First-principles data

r2SCAN meta-GGA predicts that a defect pair of S replacing N and F replacing N in wurtzite GaN (charge +1) has a Bader charge of Ga (one atom 4.4 Å from the defect's centre) of 1.62 e.
r²SCAN on r²SCAN+rVV10 geometries gives a Ga atom (in C2H6Ga; bonded to 2 C, and to 4 Ta of the surface) of the adsorbed product of the step GaMe3 → GaMe2* + Me* on bare Ta(110) (coverage 0.81 per nm²) (remark: the product may have lower forms) a Bader charge of Ga (ground state) of 0.33 e, a Bader charge of Ga (with the core hole, counting its charge) of 0.20 e and an adsorbate's gain of Bader electrons with the core hole (which overstates the charge transfer) of 1.04.
r2SCAN meta-GGA gives N on P's site next to O on P's site in zinc-blende GaP [F-43m] (charge +1, atom: Ga with 1 N at 1.96 Å and 2 P at 2.34 Å, 2.0 Å from the defect) a Bader charge of Ga (ground state) of 0.98 e and a change in the Bader charge of Ga (from the perfect crystal) of 0.18 e.
r2SCAN meta-GGA predicts that diffusion of interstitial Ga in MoC [P-6m2] has a Bader charge of Ga (at the transition state) of 0.30 e, a magnetic moment of Ga (at the transition state) of 0 μB, a relaxation volume (at the transition state) of 16.6 Å³, a shortest Ga-C distance (at the transition state) of 2.03 Å and a shortest Ga-Mo distance (at the transition state) of 2.28 Å.
r2SCAN meta-GGA predicts that a defect pair of S replacing O and Cl replacing O in beta-Ga2O3 [C2/m] (charge +1, on the O site with 3 Ga at 1.84 to 1.94 Å) has a Bader charge of Ga (one atom 2.8 Å from the defect's centre) of 1.86 e, a Bader charge of O (one atom 3.2 Å from the defect's centre) of -1.30 e, a Bader charge of O (one atom 3.4 Å from the defect's centre) of -1.31 e, a Bader charge of Ga (one atom 3.6 Å from the defect's centre, the lower in value of 2 sorts there) of 1.89 e, a Bader charge of Ga (one atom 3.6 Å from the defect's centre, the higher in value of 2 sorts there) of 1.96 e and a Bader charge of O (one atom 3.8 Å from the defect's centre) of -1.30 e.